Computed values

Pb₂TcO₄ [No. 135] | r²SCAN | formation enthalpy -1.4 eV/atom
BaB₃C₂N [No. 51] | r²SCAN | formation enthalpy -0.5 eV/atom
CsMgMnBi₂ [No. 119] | r²SCAN | formation enthalpy -0.4 eV/atom
Al3NbO6 [R-3m] | r²SCAN | formation enthalpy -2.8 eV/atom
K₄LiSn₂N₃ [No. 1] | r²SCAN | formation enthalpy -0.2 eV/atom
Li4InO2 [R-3m], no spin | r²SCAN | formation enthalpy -1.6 eV/atom
HfTe2 [Fd-3m] | r2SCAN+rVV10 | formation enthalpy -1.0 eV/atom
MnGeTeO₆ [No. 14] | r2SCAN+U+rVV10 | formation enthalpy -1.6 eV/atom
LiCu₅V₂O₈ [No. 111] | r2SCAN+U+rVV10 | formation enthalpy -1.5 eV/atom
FeBSe₃ [No. 31] | r2SCAN+rVV10 | formation enthalpy -0.1 eV/atom
In₃₃As₂₈S₇ [No. 146] | r2SCAN+rVV10 | formation enthalpy -0.4 eV/atom
Cs₂CuF₆ [No. 139] | r²SCAN | formation enthalpy -2.2 eV/atom
Dy₂PdGeO₆ [No. 15] | r²SCAN | formation enthalpy -2.6 eV/atom
cubic perovskite CsMgF₃ | r²SCAN | formation enthalpy -3.5 eV/atom
DyMn₄Si₂ [No. 136] | r²SCAN | formation enthalpy -0.5 eV/atom
MoMn3AlAs4 [Pm] | r2SCAN+rVV10 | formation enthalpy -0.3 eV/atom
Sr₃BiO₅ [No. 1] | r²SCAN | formation enthalpy -2.3 eV/atom
InAl₃O₆ [No. 15] | r2SCAN+rVV10 | formation enthalpy -3.0 eV/atom
Cr₂VTe₃ [No. 193] | r2SCAN+rVV10 | formation enthalpy -0.4 eV/atom
BaTiO [No. 63] | r²SCAN | formation enthalpy -1.9 eV/atom
Ga₂SnVO₆ [No. 146] | r2SCAN+U | formation enthalpy -2.0 eV/atom
Au₂ScRuO₆ [No. 5] | r²SCAN | formation enthalpy -1.3 eV/atom
NiS [No. 225] | r²SCAN | formation enthalpy -0.4 eV/atom [measured: NiS (millerite, R3m): formation enthalpy -82 kJ/mol (298.15 K)]
Ba2Cu2Se3 [P4212] | r²SCAN | formation enthalpy -1.4 eV/atom